According to HISS, thortveitite-type Zn2P2O7 has a lowest optical phonon at the zone centre (negative if imaginary) of 71.95 cm⁻¹.
At the SevenNet-0 (machine-learned potential) level, MgTa3B8 (P6/mmm) shows a lowest optical phonon at the zone centre (negative if imaginary) of 36.61 cm⁻¹.
According to MACE-MPA-0 (machine-learned potential), Pt3Cd2Cu (P-3m1) has a lowest optical phonon at the zone centre (negative if imaginary) of 35.01 cm⁻¹.
At the r²SCAN level, PbCdSn2Sb4 (I-4) (biaxial ε∥ = +1.6%, (001) plane) shows a lowest optical phonon at the zone centre (negative if imaginary) of 24.10 cm⁻¹.
According to HSE06, CsCuSe (Cmcm) (+1.2% uniaxial deformation along [100]) has a lowest optical phonon at the zone centre (negative if imaginary) of 22.60 cm⁻¹.
According to HSEsol, ZnYPd2 (P4/mmm) has a lowest optical phonon at the zone centre (negative if imaginary) of 107.6 cm⁻¹.
At the rev-vdW-DF2 level, AgBO2 (C2/c) shows a lowest optical phonon at the zone centre (negative if imaginary) of 93.93 cm⁻¹, a mean lattice thermal conductivity at 300 K of 17.56 W/(m K) and a mean lattice thermal conductivity at 300 K with a single isotope of each element of 17.83 W/(m K).
At the PET-OMat-S (machine-learned potential) level, TaNi2 (Cmmm) shows a lowest optical phonon at the zone centre (negative if imaginary) of 86.69 cm⁻¹.
According to PET-MAD-S 1.6+D3(BJ) (machine-learned potential), PN2F5 (P1) has a lowest optical phonon at the zone centre (negative if imaginary) of 16.51 cm⁻¹.
At the PBEsol level, SrPbFeBiO6 (F-43m) (same cell size and shape as SrPbFeNbO6) (remark: doubtful) shows a lowest optical phonon at the zone centre (negative if imaginary) of -185.8 cm⁻¹.
At the HSE06 level, zinc-blende CdTe (F-43m) (-1.6% uniaxial strain along [110]) shows a lowest optical phonon at the zone centre (negative if imaginary) of 136.7 cm⁻¹.
According to PBEsol, ZrTa2Rh9 (P-3m1) (+2% uniaxial deformation along [11-20]) has a lowest optical phonon at the zone centre (negative if imaginary) of 94.84 cm⁻¹.